PdNi₃Si₄ (space group No. 11) was studied in PBE, where its formation energy equals -0.49 eV/atom.
NaAlSi (space group No. 129) was studied in LDA, where its density of states within about 0.4 eV of the Fermi level equals 0.157 states/eV per atom.
InGaN₂ (space group No. 115) was studied in SevenNet-l3i5 (machine-learned potential), where its volume equals 13.8 Å³/atom.
Within r²SCAN+rVV10, the point defect Cd_{Ga} (site 2 of 2) in Lu₃GaO₆ (space group No. 148) (1 in every 4 substituted) is found to have a net spin moment of the cell of 1 μB and a largest spin moment on one atom of 0.101 μB.